RuV2 (space group No. 164), (11-20) facet, slab thickness = 10.3 Å by HSE06 → electronic density of states near the Fermi level (within about 0.2 eV) 0.729 states/eV per atom
Ga5In2Sb7 (space group No. 1), Te_Sb (site 5 of 7), 1 in every 14 substituted by AM05 (remark: doubtful: it includes the strain energy of another functional's geometry) → substitutional energy 0.1 eV
NaBrF2 (space group No. 194), Cl_Br, 1 in every 8 substituted by r²SCAN → lattice parameter along the a axis 3.729 Å, c lattice constant 11.75 Å, ⟨d⟩ from the doped site to its 2 NNs 1.888 Å, ΔV_atom/V_atom -0.937 %
Ga5InTe3Se3, 2D form by PBEsol (remark: doubtful) → EA 3.6 eV
BeLiAs (space group No. 186), Be_Li[0], 72 atoms per supercell by HSE06 → theoretical largest energy gap near the Fermi level 0.421 eV, theoretical energy of the lowest unoccupied state relative to the highest occupied state 0.421 eV, net spin magnetisation per cell 1 μB, max. atomic spin moment ms 0.215 μB
NbV2Ir5 (space group Amm2) by PET-OMat-S (machine-learned potential) → bulk modulus B0 270 GPa
L12 FePd3 (space group Pm-3m), V substituting for Fe, 1 in 8 by r²SCAN → electronic density of states near the Fermi level (within about 0.4 eV) 0.713 states/eV per atom, spin polarization near EF -28.03 %, max. atomic spin moment ms 3.624 μB
ordered In0.5Ga0.5P0.75As0.25 (space group No. 1), Ga_In[0] (site 1 of 4), 32-atom supercell, elemental reference states by r²SCAN → formation energy -0.3 eV